First-principles data

At the r2SCAN+rVV10 on rev-vdW-DF2 geometries level, an ordered monolayer of the carboxylic acid C13H26O2 (R-COOH → RCOO* + H*, R = dodecyl, H* on a surface anion) on pristine MgO(100) (Γ = 3.25 molecules nm⁻², 2/cell) (remark: this kind of calculation missed its lab check; such changes were mostly too negative) shows a work function shift ΔΦ on coating (vacuum-level step, excluding band bending) of 0.85 eV.

According to rev-vdW-DF2, an ordered monolayer of the alkyne C14H26 (R-C≡CH → RCC* + ½ H2, R = dodecyl) on clean Al(111) single-crystal surface (Γ = 4.15 molecules nm⁻², 2/cell) (remark: this kind of calculation missed its lab check; such changes were mostly too negative; a thicker slab binds a little more weakly) has a work function change upon coating of -1.39 eV.

At the rev-vdW-DF2 level, an ordered monolayer of the thiol C10H5F17S (R-SH → RS* + ½ H2, R = 1H,1H,2H,2H-perfluorodecyl) on bare WC(0001), ending in W (Γ = 2.28 molecules nm⁻², 1/cell) (remark: this kind of calculation missed its lab check; such changes were mostly too negative) shows a work function change upon coating of -0.86 eV.

According to optB88-vdW on rev-vdW-DF2 geometries, an ordered monolayer of the carboxylic acid C3H6O2 (R-COOH → RCOO* + ½ H2, R = ethyl) on bare Rh(111) (4.6 molecules per nm², 2 per cell) (remark: this kind of calculation missed its lab check; such changes were mostly too negative; noisy by about 0.05 eV) has a work function change upon coating of -1.55 eV.